Computed values

## gaseous Ga(EtCp)Me, name: (ethylcyclopentadienyl)(methyl)gallium
ωB97M-V without VV10//ωB97X-D3(BJ) results
remark: not checked against measurements
electronic contribution to the mean static polarizability: 19.3 Å3

## Si(110) slab with one H adsorbed on each Si atom of the top layer, PCl3 adsorbed, 1.25 nm² slab cell, gas phase at 10 Pa
transition-state theory on ωB97M-V//r²SCAN+rVV10 results
remark: not checked against measurements
log10 of the equilibrium fractional coverage by the intact molecule at 250 °C, ignoring reactions: -9.1